Computed values

We ran PBEsol on r2SCAN+rVV10 geometries on a free-standing (111) film of 6 cation layers cut from polar orthorhombic (Pca21) Hf0.5Zr0.5O2 (polar axis c, Hf and Zr in alternate planes, with 1 × (OH⁻ added on the positive face and H⁺ added on the negative face), doped with 1 Sr for Hf and 1 O vacancy per 45 Å² cell, dopants in the middle layers) (remark: not checked against measurements; the doped film is only metastable; includes a rearrangement of a face) and found that its E_sol (from rock-salt SrO, releasing m-HfO2) is 0.873 eV per Sr.